[r2SCAN] Zr4NiRu [#97]: rigidity modulus = 20.9 GPa, E-modulus = 59.3 GPa, Poisson ratio = 0.42, crystallographic density Dx = 7.52 g cm⁻³, bulk modulus B = 116 GPa, universal elastic anisotropy (AU) = 2.9
[r2SCAN] ordered Ba0.5Ca1.5Au [#12]: rigidity modulus = 9.9 GPa, E-modulus = 26.1 GPa, Poisson ratio = 0.31, crystallographic density Dx = 5.32 g cm⁻³, bulk modulus B = 22.2 GPa, universal elastic anisotropy (AU) = 1.0
[r2SCAN] SmNi2Si2 [#139]: rigidity modulus = 77.3 GPa, E-modulus = 196 GPa, Poisson ratio = 0.27, crystallographic density Dx = 7.06 g cm⁻³, bulk modulus B = 142 GPa, universal elastic anisotropy (AU) = 0.20
[r2SCAN] Ti5VIr2 [#115]: rigidity modulus = 51.5 GPa, E-modulus = 141 GPa, Poisson ratio = 0.37, crystallographic density Dx = 9.17 g cm⁻³, bulk modulus B = 183 GPa, universal elastic anisotropy (AU) = 0.63
[r2SCAN] Ca2NH [#227]: rigidity modulus = 43.8 GPa, E-modulus = 105 GPa, Poisson ratio = 0.20, crystallographic density Dx = 2.48 g cm⁻³, bulk modulus B = 59.0 GPa, universal elastic anisotropy (AU) = 0.17
[r2SCAN+rVV10] La6P2TeS3 [C2/m]: rigidity modulus = 43.0 GPa, E-modulus = 109 GPa, Poisson ratio = 0.27, crystallographic density Dx = 5.65 g cm⁻³, bulk modulus B = 77.7 GPa, universal elastic anisotropy (AU) = 1.6
[r2SCAN] Rb3LaAc2O6 [#12]: rigidity modulus = 33.3 GPa, E-modulus = 85.5 GPa, Poisson ratio = 0.28, crystallographic density Dx = 6.27 g cm⁻³, bulk modulus B = 62.6 GPa, universal elastic anisotropy (AU) = 0.84
[r2SCAN+rVV10] Ta2Se9 [P-1]: rigidity modulus = 12.3 GPa, E-modulus = 31.2 GPa, Poisson ratio = 0.27, crystallographic density Dx = 6.27 g cm⁻³, bulk modulus B = 18.4 GPa, universal elastic anisotropy (AU) = 2.1
[r2SCAN] DyNi4Si [#65]: rigidity modulus = 79.2 GPa, E-modulus = 206 GPa, Poisson ratio = 0.30, crystallographic density Dx = 8.91 g cm⁻³, bulk modulus B = 171 GPa, universal elastic anisotropy (AU) = 0.16
[r2SCAN] Ta3Nb2W [#74]: rigidity modulus = 59.1 GPa, E-modulus = 162 GPa, Poisson ratio = 0.37, crystallographic density Dx = 14.3 g cm⁻³, bulk modulus B = 208 GPa, universal elastic anisotropy (AU) = 0.08
[r2SCAN+rVV10] Sr6N2Te3 [#139]: rigidity modulus = 22.2 GPa, E-modulus = 56.4 GPa, Poisson ratio = 0.27, crystallographic density Dx = 4.64 g cm⁻³, bulk modulus B = 41.1 GPa, universal elastic anisotropy (AU) = 0.59
[r2SCAN] YZr2 [#63]: rigidity modulus = 34.5 GPa, E-modulus = 88.8 GPa, Poisson ratio = 0.29, crystallographic density Dx = 5.73 g cm⁻³, bulk modulus B = 68.6 GPa, universal elastic anisotropy (AU) = 0.17